tetragonal TaLa2SbO8 (I-4) by HSE06 → ΔEf -2.9 eV atom⁻¹
C2N2S2 (C2/c) by r2SCAN+D4 → ΔEf 0.6 eV atom⁻¹
Sc2Zr3Si3C (P63/mcm) by r2SCAN → ΔEf -0.9 eV atom⁻¹
EuBi2O4Br (P4/mmm) by PBE → ΔEf -1.8 eV atom⁻¹
α-anhydrous zinc sulfate by r2SCAN → ΔEf -1.6 eV atom⁻¹; vs expt.: formation enthalpy -982.8 kJ/mol (orthorhombic, 298 K)
Tl4MoO5 (P21) by r2SCAN → ΔEf -1.3 eV atom⁻¹
tetragonal triuranium silicide by PBE → ΔEf -0.2 eV atom⁻¹; vs expt.: formation enthalpy -22 kcal/mol, or -0.239 eV/atom (298 K)
Zr2AuAl3 (R-3m) by r2SCAN → ΔEf -0.7 eV atom⁻¹
UGeO4 (I41/amd) by r2SCAN → ΔEf -2.7 eV atom⁻¹
monoclinic Li5Fe3Ga2O10 (lithium iron gallium oxide) (Pm) by r2SCAN+U → ΔEf -2.1 eV atom⁻¹
monoclinic Pr2MgIrO6 (praseodymium magnesium iridium oxide) (P2_1/c) by r2SCAN → ΔEf -2.7 eV atom⁻¹
orthorhombic TiP2S6 (Fdd2) by r2SCAN → ΔEf -0.7 eV atom⁻¹